DFT results

InGaAs2 (100) [P-4m2] [zincblende (110)]/BaTiO3 (11-20) [R3m] heterojunction by r²SCAN+rVV10 with HSE06 band edges => valence band discontinuity ΔEv (positive if higher in InGaAs2) 3.45 eV, conduction band discontinuity ΔEc (positive if higher in InGaAs2) 0.34 eV
MgB4 (001) [Pnma]/BaCO3 (100) [Pnma] heterojunction by r²SCAN+rVV10 with HSE06 band edges => valence band discontinuity ΔEv (positive if higher in MgB4) 3.95 eV, conduction band discontinuity ΔEc (positive if higher in MgB4) -1.64 eV
Fm-3m BaF2(110) on P213 FeSi(110) by r²SCAN+rVV10 with HSE06 band edges => valence band discontinuity ΔEv (positive if higher in BaF2) -4.99 eV, conduction band discontinuity ΔEc (positive if higher in BaF2) 2.39 eV
TiS2 (0001) [P-3m1]/SiO2 (101) [I-42d] heterojunction by r²SCAN+rVV10 with HSE06 band edges => valence band discontinuity ΔEv (positive if higher in TiS2) 4.36 eV, conduction band discontinuity ΔEc (positive if higher in TiS2) -2.85 eV
CuInSe2 (101) [I-42d]/AgAlSe2 (101) [I-42d] heterojunction by r²SCAN+rVV10 with HSE06 band edges (remark: not checked against measurements) => valence band discontinuity ΔEv (positive if higher in CuInSe2) 0.75 eV, conduction band discontinuity ΔEc (positive if higher in CuInSe2) -0.82 eV
ZnSe (100) [F-43m]/AlGaAs2 (001) [P-4m2] [zincblende (100)] heterojunction, coincidence cell 4 by r²SCAN+rVV10 with HSE06 band edges (remark: not checked against measurements) => valence band discontinuity ΔEv (positive if higher in ZnSe) -0.44 eV, conduction band discontinuity ΔEc (positive if higher in ZnSe) 0.15 eV
Fm-3m K2Te(110) on Immm LiC(101) by r²SCAN+rVV10 with HSE06 band edges => valence band discontinuity ΔEv (positive if higher in K2Te) 2.09 eV, conduction band discontinuity ΔEc (positive if higher in K2Te) 0.23 eV
P21/c Sr2B2O5(001) on F-43m TiPtSn(110) by r²SCAN+rVV10 with HSE06 band edges => valence band discontinuity ΔEv (positive if higher in Sr2B2O5) -4.00 eV, conduction band discontinuity ΔEc (positive if higher in Sr2B2O5) 0.96 eV